Simulation summary

DFT-r2SCAN predicts that a neutral tantalum vacancy defect in trirutile ZnTa₂O₆ (Ta-rich) has a defect formation energy of 15.56 eV.
r2SCAN+rVV10 predicts that Ag₂TeCl₆ (R3̄) has an exfoliation energy of 13.0 meV/Å², an exfoliation energy of 57 meV/atom and a layer ionisation energy of 7.08 eV.